Calculated properties

Compound & Symmetry & Case & experimental value & Functional & Remark & Result \\
\hline
ordered Al0.5In0.5N & R3m & substitutional carbon on the nitrogen site (next to 3 Al and 1 In), doped with 25% carbon & - & DFT (PBE) & doubtful & cell spin magnetic moment 0.161 μ_B; maximum local spin moment 0.071 μ_B \\
TiPtSi2 & Pmn2_1 & substitutional germanium on the silicon site (site 1 of 2), doped with 25% germanium & - & revPBE & - & density of states within about 0.4 eV of the Fermi energy 0.436 states/eV per atom \\
Hf2ZrS5Te & Cm & ultrathin sheet, 1 ML & - & DFT (LDA) & - & calculated band gap 0.00 eV \\
SnSb2Se2Te2 & R3m & substitutional lead on the antimony site (3-fold site), doped with 12.5% lead & - & r2SCAN+rVV10 & - & calculated energy gap between occupied and unoccupied states 0.000 eV \\
IrPdGe(100) surface & P4/nmm & 9.7 Å thick film & - & DFT (PBEsol) & - & workfunction 5.02 eV \\
beta-CuCl(10-10) surface & - & 13.2 Å thick film & - & DFT (PBEsol) & doubtful: it includes the strain energy of another functional's geometry & E_surf -0.04 J/m2 \\
ordered Sb2Se1.5Te1.5 & C2/m & ultrathin sheet, 2L & bulk Sb2Se1.5Te1.5 (alloy): optical gap = 0.09 eV (optical properties) & rev-vdW-DF2 & - & calculated band gap 0.30 eV \\
Zr2As3Se & P4mm & neutral H interstitial, 24-atom cell, from the pure elements & - & SevenNet-l3i5 (machine-learned potential) & - & E_form 0.68 eV \\
AgHF2(10-10) surface & R-3m & 6.7 Å thick film & - & DFT (PBE) & - & calculated smallest valence-to-conduction band gap at the same k-point 1.008 eV \\
Pb3C2Ge & P3m1 & - & - & PET-MAD-S 1.6 (machine-learned potential) & - & heat of formation 1.14 eV per atom \\
hcp Li & P63/mmc & Ga substituting for Li, 1 in 36 & - & DFT (PBE) & - & density of states within about 0.4 eV of the Fermi energy 0.444 states/eV per atom \\
Si5C3 & P-43m & neutral Si-on-C antisite, 32-atom cell & - & DFT (PBEsol) & - & calculated energy gap between occupied and unoccupied states 0.000 eV \\